DFT results

Task: estimate the DFT (PBEsol) result for N diffusion along the Σ13 (31-40)[0001] symmetric tilt grain boundary in hcp Ru (remark: the same calculation in r2SCAN missed its lab check).
Answer: energy of N in the substitutional position above its ground-state configuration there 1.00 eV and energy of the N interstitial relative to the lowest-energy N configuration there 0.00 eV

Task: estimate the DFT (PBEsol) result for N diffusion along the coincidence interface of Ir(111) with Al-terminated α-Al2O3(0001) (matched at 3:1 surface cells, rotated by 30°, Al2O3 strained by -1.1% and -1.1%) (remark: the same calculation in r2SCAN missed its lab check; an idealized interface; the cell's two interfaces act on each other across the thin layer).
Answer: energy of N in the substitutional position above its ground-state configuration there 0.66 eV and energy of the N interstitial relative to the lowest-energy N configuration there 0.00 eV